Simulation summary

Compound, Space group, Functional, Result
YPt2Cu3, Imm2, r2SCAN, mean Bader basin volume (Y) 13.8 Å³; mean Bader basin volume (Pt) 20.7 Å³; mean Bader basin volume (Cu) 13.2 Å³
MgIr6Al5, Immm, r2SCAN, field gradient Vzz (Mg) -0.10 ×10²¹ V/m²; field gradient's asymmetry (Mg) 0.88; quadrupole coupling size (Mg) 0.464 MHz; highest NQR line (Mg) 0.125 MHz